Calculated properties

## bilayer of α-In2Se3-type Al2Te3 (fourfold side down) with its upper layer shifted 5/6 of the cell's long diagonal from AbBcA AcCbA stacking, sites lettered from the bottom, anions in capitals, AbBcA BaAcB is at 1/3
r²SCAN+rVV10 results
remark: not checked against measurements; rough, as the gap is nearly or fully closed
relative energy with respect to AbBcA BaAcB stacking: 50.42 meV per unit cell
interlayer separation measured between the facing planes of atoms: 3.936 Å
change in electrostatic potential from the bottom vacuum to the top vacuum: -2505.0 mV